Simulation summary

PBE0-D3(BJ) run on gas-phase reaction AsH2(OEt) → AsH2(OH) + C2H4 (remark: not checked against measurements) finished: ΔH_298K for the reaction = 80.2 kJ/mol, ΔS of reaction at T = 298 K and p = 1 bar = 156 J/(mol K)
PBE0-D3(BJ)//ωB97X-D3(BJ) run on gas-phase reaction Ru(cyclo[CHCHCHCHN])(EtCp) + Si(OH)(OSiH3)3 → Ru(EtCp)(OH) + Si(OSiH3)3(cyclo[NCHCHCHCH]), second reactant: a molecular model of a lone silanol; surface modeled: silica (remark: not checked against measurements) finished: 298 K reaction enthalpy = 212.8 kJ/mol
ωB97M-V//ωB97X-D3(BJ) run on reaction of TiF4 with Si2H6 to form Ti(SiH3)F3 and SiH3F in the gas phase (remark: not checked against measurements) finished: 298 K reaction enthalpy = 60.2 kJ/mol, ΔG of reaction at 100 °C and 1 bar = 52.5 kJ/mol, ΔG of reaction at 200 °C and 1 bar = 51.0 kJ/mol, ΔG of reaction at 300 °C and 1 bar = 49.6 kJ/mol, ΔG of reaction at 400 °C and 1 bar = 48.3 kJ/mol
ωB97M(2)//PBE0-D3(BJ) run on gas-phase reaction MoBr4 + NH3 → MoBr3(NH2) + HBr (remark: not checked against measurements) finished: ΔH_298K for the reaction = 58.9 kJ/mol